Calculated properties

compound & system & method & remark & Si–N distance between the reacting atoms in the transition state [Å] & Hf–O distance between the reacting atoms in the transition state [Å] & Si–O distance between the reacting atoms in the transition state [Å] & Hf–N distance between the reacting atoms in the transition state [Å] \\
\hline
amorphous SiO$_{2}$ film surface with an areal OH density of 4.1/nm² & reaction O-[C5H13O2Si]* + HfCp(NMe2)3 → O-Hf(C5H5)(NMe2)2* + [C5H13O2Si]NMe2 (HfCp(NMe2)3 = (cyclopentadienyl)tris(dimethylamido)hafnium) at a full inhibitor layer of trimethoxy(propyl)silane (bound by Si(nPr)(OMe)3 + H* → SiC5H13O2* + CH4O; 2.8 per nm²), less one molecule per cell,, surface cell area 1.45 nm² & r2SCAN+rVV10 & an unconfirmed saddle; one patch of a glass that a learned potential made; the slab has a lower form & 1.77 & 3.20 & 2.46 & 2.48 \\